Calculated properties

* cubic Laves phase TaBe2, r2SCAN structure: PBEsol + Boltzmann transport with a constant mean free path (remark: the same calculation in r2SCAN missed its lab check; the mean Hall coefficient's sign depends on the scattering that is assumed) apparent carrier concentration from the magnitude of the mean Hall coefficient at 295 K 17.5 ×10²² cm⁻³, μ_Hall/ℓ (T = 295 K, MFP ℓ in nm) 0.225 cm²/(V s)
* Cs (caesium) [Fm-3m], r2SCAN structure: r2SCAN + SOC + Boltzmann transport with a constant mean free path (remark: the same calculation in r2SCAN missed its lab check) apparent carrier concentration from the magnitude of the mean Hall coefficient at 295 K 0.819 ×10²² cm⁻³, μ_Hall/ℓ (T = 295 K, MFP ℓ in nm) 2.41 cm²/(V s)
* Pb2Bi2Te5 [P-3m1], r2SCAN structure: r2SCAN + Boltzmann transport with a constant mean free path (remark: this method missed its lab check; without dispersion, so weakly bound layers or chains may lie too far apart; its Fermi surface is small, so slight doping could change this greatly; it has a gap, or nearly one, in some functional, so may be no metal; the bands' parts of the mean Hall coefficient nearly cancel, so unequal scattering could change even its sign; so anisotropic that a polycrystal's value can lie far from the mean) apparent carrier concentration from the magnitude of the mean Hall coefficient at 295 K 0.0342 ×10²² cm⁻³, μ_Hall/ℓ (T = 295 K, MFP ℓ in nm) 5.47 cm²/(V s)
* SrPd2Bi2 [P4/nmm], r2SCAN structure: HSE06 + Boltzmann transport with a constant mean free path (remark: the same calculation in r2SCAN missed its lab check; without dispersion, so weakly bound layers or chains may lie too far apart; so anisotropic that a polycrystal's value can lie far from the mean) apparent carrier concentration from the magnitude of the mean Hall coefficient at 295 K 2.14 ×10²² cm⁻³, μ_Hall/ℓ (T = 295 K, MFP ℓ in nm) 1.47 cm²/(V s)
* Pd3Bi [Pmma], r2SCAN structure, axes c < b < a: LAK + Boltzmann transport with a constant mean free path (remark: the same calculation in r2SCAN missed its lab check) apparent carrier concentration from the magnitude of the mean Hall coefficient at 295 K 3.98 ×10²² cm⁻³, μ_Hall/ℓ (T = 295 K, MFP ℓ in nm) 0.838 cm²/(V s)
* stumpflite (PtSb), r2SCAN structure: PBEsol + Boltzmann transport with a constant mean free path (remark: the same calculation in r2SCAN missed its lab check) apparent carrier concentration from the magnitude of the mean Hall coefficient at 295 K 4.70 ×10²² cm⁻³, μ_Hall/ℓ (T = 295 K, MFP ℓ in nm) 1.28 cm²/(V s)
* BaRh2Ge2 [I4/mmm], r2SCAN structure: HSE06 + Boltzmann transport with a constant mean free path (remark: the same calculation in r2SCAN missed its lab check; the mean Hall coefficient's sign depends on the scattering that is assumed) apparent carrier concentration from the magnitude of the mean Hall coefficient at 295 K 2.83 ×10²² cm⁻³, μ_Hall/ℓ (T = 295 K, MFP ℓ in nm) 0.675 cm²/(V s)
* Sr3Sn5 [Cmcm], r2SCAN structure, axes b < a < c: LAK + Boltzmann transport with a constant mean free path (remark: the same calculation in r2SCAN missed its lab check) apparent carrier concentration from the magnitude of the mean Hall coefficient at 295 K 3.81 ×10²² cm⁻³, μ_Hall/ℓ (T = 295 K, MFP ℓ in nm) 0.506 cm²/(V s)